First-principles data

r2SCAN with semicore states run on non-crystalline InGaZnO4, O atom (bonded to 2 Ga and 1 Zn at 1.85 to 1.96 Å), defect-free, quenched sample 5 (remark: such values missed their lab check; a learned potential made the glass) finished: quadrupole coupling C_Q of ¹⁷O = 5.92 MHz